DFT results

| crystal | space group | system | functional | remark | result |
|---|---|---|---|---|---|
| enargite-type Cu₃SbS₄ | - | point defect Bi(Cu) (site 1 of 2), 1 in 12 | MACE-MPA-0 (machine-learned potential) | - | substitution energy 0.67 eV |
| FrMnBr3 | P63/mmc | (10-10) surface, 13.2 Å film | HSE12s | not the ground state; doubtful: it includes the strain energy of another functional's geometry | surface energy 0.08 J/m² |
| ScAlSe2Te | Imm2 | - | LDA | - | energy of mixing from Sc2Se2Te and Al2Se2Te in the Immm structure 32.58 meV/atom |
| HfPt₅Al | P4/mmm | point defect Pt(Hf) (q = 0), 28-atom cell | r2SCAN | - | density of states within about 0.4 eV of the Fermi level 0.514 states/eV per atom |
| V₆GeAs | Pm3̄ | - | PBEsol | - | volume 13.0 Å³ per atom |
| HgZn4SSe4 | R3m | P substituting for Se (site 1 of 4), 1 in 12 | r2SCAN | - | lattice constant a 3.998 Å; lattice constant c 49.97 Å; mean distance from the doped site to its 4 nearest neighbours 2.305 Å; change in volume per atom -1.018 % |
| LaYTl₂S₄ | P2/m | point defect La(Tl) (q = 0) (site 1 of 2), 32-atom cell, from the pure elements | PBEsol | doubtful | formation energy -1.35 eV |
| Cu₃AsSe₄ | I4̄2m | point defect Cr(As), 1 in 4 | optB88-vdW | doubtful: it includes the strain energy of another functional's geometry | substitution energy -0.68 eV |
| InAl2N3 | Cc | (010) surface, 4.9 Å film | HSE06 | - | mean distance to the nearest neighbour 1.859 Å; distance between the film's outermost nuclei 3.122 Å; shortest distance between two atoms 1.782 Å |
| Mg₄Y₅Ag | P4/mmm | point defect v(Mg) (q = 0) (8-fold site), 40-atom cell, from the pure elements | mBEEF | doubtful: it includes the strain energy of another functional's geometry | formation energy 1.76 eV |
| Ni₂PbPtO₆ | R3 | point defect Al(Pb), 1 in 4 | r2SCAN | - | density of states within about 0.4 eV of the Fermi level 0.318 states/eV per atom; spin polarisation near the Fermi level -27.28 %; net spin moment of the cell 0.996 μB; largest spin moment on one atom 1.633 μB |
| Sr₆Sb₃O₂ | - | slab model of the (101) surface, about 15 Å thick (on the ordered crystal's own axes) | HSEsol | - | density of states within about 0.2 eV of the Fermi level 0.496 states/eV per atom |